DFT results

Task: estimate the GFN1-xTB (tight binding) result for the neutral tin vacancy (VSn) in ordered Sn₀.₁₂₅Ge₀.₈₇₅ in Imm2 (periodic cell with 32 atoms).
Answer: electronic DOS in a window of about ±0.4 eV centered on the Fermi energy 0.274 states/eV per atom

Task: estimate the DFT (r2SCAN) result for a boron-on-nitrogen substitution (BN) (site 2 of 4) in NbW₄CN₄ in P3m1 (1 of 16 replaced).
Answer: electronic DOS in a window of about ±0.4 eV centered on the Fermi energy 0.358 states/eV per atom

Q: What does DFT (r2SCAN) give for intermetallic Ti₃ZnAl₂ in P4/mmm?
A: The electronic DOS in a window of about ±0.4 eV centered on the Fermi energy is 0.845 states/eV per atom.

Task: estimate the DFT (r2SCAN) result for the neutral molybdenum vacancy (VMo) (8-fold site) in intermetallic Mo₅Cr₄ in I4/mmm (periodic cell with 27 atoms).
Answer: electronic DOS in a window of about ±0.4 eV centered on the Fermi energy 0.744 states/eV per atom